When the etch step (*O)3Si(CH3) + OH(g) → (*O)3Si(CH2•) + H2O(g) (OH• taking H) on α-cristobalite SiO2(101) with 4.9 single silanols per nm² (1.63 nm² cell) is calculated with rev-vdW-DF2//r2SCAN+rVV10 (remark: r2SCAN+rVV10 missed its lab check on barriers; a barrierless path may exist; semilocal DFT tends to lower or remove radicals' barriers), the E_act (adsorbed reactants → TS) is -0.07 eV, the ΔE‡ measured from the separated reactants is -0.68 eV, the reverse activation energy relative to the adsorbed products is 0.70 eV and the overall barrier height (greatest energy of any state above any preceding one, desorption steps included) is 0.61 eV.